Computed values

According to DFT-r2SCAN, KLa5S8 in I-4 has a volume of 24.5 Å3/atom.
According to r²SCAN+U, MgFeV(P₂O₇)₂ in P1 has a volume of 12.4 Å3/atom.
At the DFT-r2SCAN level, Sc₂Fe in C2/m shows a volume of 20.2 Å3/atom.
At the r²SCAN+rVV10 level, La3Au3Bi4 in I-43d shows a volume of 27.6 Å3/atom.
At the r²SCAN+rVV10 level, C₉H₁₁N₃O₂S in P1̄ shows a volume of 9.2 Å3/atom.
At the DFT-r2SCAN level, YAu₆Zn₆ in Immm shows a volume of 16.7 Å3/atom.
At the DFT-r2SCAN level, Cs₂Ga₂As₂O₇ in Imm2 shows a volume of 19.7 Å3/atom.
At the DFT-r2SCAN level, MoCr2B4 in Immm shows a volume of 8.7 Å3/atom.
According to r²SCAN+U, MnP₄O₁₂ in P2₁ has a volume of 13.9 Å3/atom.
According to DFT-r2SCAN, Am₂Sn₂O₇ in Fd3̄m has a volume of 13.4 Å3/atom.
According to DFT-r2SCAN, ZrTiCSe in P6₃mc has a volume of 15.0 Å3/atom.
According to r²SCAN+rVV10, C21H14INO2S in P-1 has a volume of 11.2 Å3/atom.